Simulation summary

formula	space group	case	theory	remark	result
ordered Hg0.5Zn0.5Se	#8	at 1 GPa	evGW@r2SCAN	-	calculated energy gap 0.94 eV
calcium magnesium dioxide	#59	-	PBEsol	-	volume 11.5 A^3/atom
Ga6P3Sb2As	#8	-	PBEsol	-	longitudinal wave velocity of the polycrystalline aggregate 4.990 km s⁻¹; transverse sound velocity v_t of the polycrystalline aggregate 2.894 km s⁻¹; elastic-constant Debye temperature T_D 335.9 K
HfRhPdSn	#216	on the lattice of HfRhNiSn	LDA	without LO-TO splitting	top zone-centre optical mode 187 cm-1